DFT results

Formula; Space group; System; Functional; Remark; Result; observed
NbW3; Ama2; -; DFT (r2SCAN); -; N(E) within ~0.2 eV of EF 0.628 states/eV per atom; -
SnSi7C8; P3m1; -2% uniaxial strain along [0001]; DFT (PBEsol); without LO-TO splitting; highest optical phonon frequency at Γ 963 cm⁻¹; -
WMoO6; P4/n; -; DFT (PBE); without LO-TO splitting; highest optical phonon frequency at Γ 1013 cm⁻¹; -
LaCo2B2; I4/mmm; +1.6% biaxial strain in the (001) plane; DFT (r2SCAN); -; "length of lattice vector a 3.640 angstrom; c-axis lattice parameter 10.13 angstrom; density ρ 6.887 g/cm³; mean nearest-neighbour (NN) spacing 2.213 angstrom; shortest La–neighbor distance in the first coordination shell 3.097 angstrom; largest La–ligand distance in the first coordination shell 3.640 angstrom"; unstrained LaCo2B2 (I4/mmm): a = 3.617 Å (298 K)
Sn3Si5; Cm; -; DFT (PBE); doubtful: it includes the strain energy of another functional's geometry; formation energy from the elements 0.23 eV per atom; -
V2SeS; Pmmn; -1.6% biaxial strain in the (010) plane; DFT (PBE); -; N(E) within ~0.2 eV of EF 0.832 states/eV per atom; -
CaHgBr3; R3c; -; DFT (r2SCAN); -; N(E) within ~0.2 eV of EF 0.523 states/eV per atom; -
FeC2N2Se2; C2/m; on the lattice of FeC2N2S2; rev-vdW-DF2; doubtful; "mean nearest-neighbour (NN) spacing 1.464 angstrom; average Se-site bond length (first coordination sphere) 1.848 angstrom"; -
Li4Cu2GeSb; P-4m2; -; MACE-MPA-0 (machine-learned potential); -; cell volume per atom 14.6 Å3/atom; -
cadmium sulphide; F-43m; on the lattice of CdSe; PBE+D3(BJ); -; calculated minimum direct band gap 0.824 eV; unstrained CdS (P63mc): band gap 2.42 eV (bulk)
Pt3TeSSe4; -; 2D sheet; HSE06@PBE; -; calculated bandgap energy 1.59 eV; -
BaSr4V5O15; P4/mmm; -; PBE+U; -; largest atomic spin magnetic moment 1.250 μB; -